Calculated properties

Formula; Space group; Functional; Near-Fermi-level density of states (DOS, window half-width ≈ 0.2 eV) [states/eV per atom]; Spin polarization ratio near the Fermi energy [%]; Highest spin moment of any atom [μ_B]
SmHfSi; I4/mmm; DFT-PBE; 3.083; 76.33; 5.691